Computed values

PBE run on Zn2SSe in P63mc, +1% biaxial strain in the (0001) plane finished: a-axis lattice constant = 3.989 Å, lattice parameter c = 12.87 Å, mass per unit volume = 4.527 g/cc, average nearest-neighbor distance = 2.397 Å, shortest S nearest-neighbour distance = 2.356 Å, longest S bond length in the first coordination shell = 2.412 Å